Calculated properties

An O atom (bonded to 1 Ga and 3 Zn at 1.87 to 2.06 Å) in gallium zinc oxide (amorphous, 1 Ga per 5 Zn) (quenched, defect-free, sample ID 5) was studied in r2SCAN (remark: such values missed their lab check; a learned potential made the glass), where its ¹⁷O quadrupole coupling C_Q (eQV_zz/h) equals 3.41 MHz and its asymmetry parameter of the nuclear quadrupole interaction equals 0.65.
Within HSE06 on r²SCAN geometries, an O atom (bonded to 1 In and 2 Ga; 3.65 Å from the defect) at an O vacancy holding two H (charge +2; as one H on metal and a hydroxyl; the missing O was bonded to 1 In and 2 Ga; nearest metals Ga at 1.8 Å, In at 2.2 Å, Ga at 2.5 Å, Ga at 3.4 Å and Ga at 3.8 Å) in amorphous In-Ga-Zn oxide (In:Ga:Zn = 2:3:1) (remark: such values missed their lab check; a learned potential made the glass) is found to have a ¹⁷O quadrupole coupling C_Q (eQV_zz/h) of 4.21 MHz.
Within HSE06 on r²SCAN geometries, an O atom (bonded to 2 In and 2 Zn at 1.91 to 2.34 Å) in amorphous In-Zn oxide (In:Zn = 5:1) (defect-free, quenched sample 5) (remark: such values missed their lab check; a learned potential made the glass) is found to have a ¹⁷O quadrupole coupling C_Q (eQV_zz/h) of 1.18 MHz.
An O atom (bonded to 3 In and 1 Ga; 3.72 Å from the defect) at interstitial H (charge +1; as a hydroxyl; nearest metals In at 2.5 Å, In at 2.5 Å, In at 2.8 Å, In at 3.0 Å and In at 3.1 Å) in indium gallium oxide (amorphous, 2 In per 1 Ga) was studied in HSE06 on r²SCAN geometries (remark: such values missed their lab check; a learned potential made the glass), where its ¹⁷O quadrupole coupling C_Q (eQV_zz/h) equals -2.28 MHz.
An O atom (bonded to 4 In; 3.69 Å from the defect) at an O vacancy holding two H (charge +2; as one H on metal and a hydroxyl; the missing O was bonded to 2 In and 2 Zn; nearest metals Zn at 1.9 Å, In at 2.1 Å, Zn at 2.6 Å, In at 3.0 Å and In at 3.6 Å) in indium zinc oxide (amorphous, 1 In per 1 Zn) was studied in r2SCAN (remark: such values missed their lab check; a learned potential made the glass), where its ¹⁷O quadrupole coupling C_Q (eQV_zz/h) equals -2.50 MHz and its asymmetry parameter of the nuclear quadrupole interaction equals 0.82.
Within HSE06 on r²SCAN geometries, an O atom (bonded to 2 Ga and 1 Zn; 3.72 Å from the defect) at an O vacancy (charge 0; the missing O was bonded to 1 In, 1 Ga and 2 Zn; nearest metals Ga at 1.7 Å, Zn at 2.0 Å, In at 2.4 Å, Zn at 2.5 Å and Ga at 3.2 Å) in amorphous In-Ga-Zn oxide (In:Ga:Zn = 3:2:1) (remark: such values missed their lab check; a learned potential made the glass) is found to have a ¹⁷O quadrupole coupling C_Q (eQV_zz/h) of 5.66 MHz.
An O atom (bonded to 1 Ga and 3 Zn; 3.72 Å from the defect) at interstitial H (charge +1; as a hydroxyl; nearest metals Ga at 2.4 Å, Ga at 2.4 Å, Ga at 2.6 Å, Ga at 2.9 Å and Ga at 2.9 Å) in gallium zinc oxide (amorphous, 2 Ga per 1 Zn) was studied in r2SCAN (remark: such values missed their lab check; a learned potential made the glass; includes a lasting rearrangement of the glass), where its ¹⁷O quadrupole coupling C_Q (eQV_zz/h) equals -1.73 MHz and its asymmetry parameter of the nuclear quadrupole interaction equals 0.40.
Within r2SCAN, an O atom (bonded to 2 In and 2 Zn; to 1 In and 3 Zn without the defect; 1.57 Å from the defect) at an O vacancy (charge +2; the missing O was bonded to 2 In and 2 Zn; nearest metals Zn at 1.9 Å, In at 1.9 Å, Zn at 2.0 Å, In at 2.5 Å and Zn at 3.0 Å) in indium zinc oxide (amorphous, 1 In per 2 Zn) (remark: such values missed their lab check; a learned potential made the glass) is found to have a ¹⁷O quadrupole coupling C_Q (eQV_zz/h) of -2.46 MHz and an asymmetry parameter of the nuclear quadrupole interaction of 0.80.
An O atom (bonded to 4 Zn; 3.33 Å from the defect) (the lower in coupling of 2 such) at an O vacancy (charge 0; the missing O was bonded to 1 In and 3 Zn; nearest metals Zn at 1.7 Å, Zn at 1.7 Å, Zn at 1.7 Å, In at 2.5 Å and In at 3.4 Å) in indium zinc oxide (amorphous, 1 In per 5 Zn) was studied in HSE06 on r²SCAN geometries (remark: such values missed their lab check; a learned potential made the glass), where its ¹⁷O quadrupole coupling C_Q (eQV_zz/h) equals 1.05 MHz.
Within LAK on r²SCAN geometries, an O atom (bonded to 2 In and 1 Ga; 3.12 Å from the defect) at an O vacancy (charge 0; the missing O was bonded to 2 In and 1 Ga; nearest metals In at 1.6 Å, Ga at 1.6 Å, In at 2.3 Å, In at 3.2 Å and Ga at 3.5 Å) in amorphous In-Ga oxide (In:Ga = 3:1) (remark: such values missed their lab check; a learned potential made the glass) is found to have a ¹⁷O quadrupole coupling C_Q (eQV_zz/h) of 3.04 MHz.
Within LAK on r²SCAN geometries, an O atom (bonded to 5 In; to 4 In without the defect; 3.37 Å from the defect) at interstitial H (charge +1; as a hydroxyl; nearest metals In at 2.6 Å, In at 2.7 Å, In at 3.0 Å, In at 3.1 Å and In at 3.1 Å) in amorphous In-Zn oxide (In:Zn = 2:1) (remark: such values missed their lab check; a learned potential made the glass; includes a lasting rearrangement of the glass) is found to have a ¹⁷O quadrupole coupling C_Q (eQV_zz/h) of 1.07 MHz.
Within HSE06 on r²SCAN geometries, an O atom (bonded to 4 Zn; 4.00 Å from the defect) at interstitial H (charge -1; as a hydroxyl; nearest metals Zn at 2.2 Å, Zn at 2.4 Å, Zn at 2.4 Å, Zn at 2.4 Å and Zn at 2.7 Å) in gallium zinc oxide (amorphous, 1 Ga per 2 Zn) (remark: such values missed their lab check; a learned potential made the glass; metals trap two of the electrons, and in HSE06 such forms are almost never as stable as charge +1; includes a lasting rearrangement of the glass) is found to have a ¹⁷O quadrupole coupling C_Q (eQV_zz/h) of 3.79 MHz.